Calculated properties

## K2Cu2ThS4 [C2/m]
r2SCAN+rVV10 results
density: 4.61 g/cm³
energy above competing phases: 0 meV/atom
cohesive energy: 4.61 eV/atom

## Sn6I5Cl7 [Pmn21]
rev-vdW-DF2 results
density: 4.78 g/cm³
energy above competing phases: 5 meV/atom

## XeF2 (xenon difluoride) [I4/mmm]
r2SCAN+rVV10 results
density: 4.64 g/cm³
energy above competing phases: -24 meV/atom
cohesive energy: 1.26 eV/atom
expt.: density = 4.32 g/cm³ (body-centred tetragonal, 298 K)

## AsCoK [P4/nmm]
r2SCAN results
density: 3.55 g/cm³
cohesive energy: 3.14 eV/atom
states at Fermi level: 0.578 per eV per atom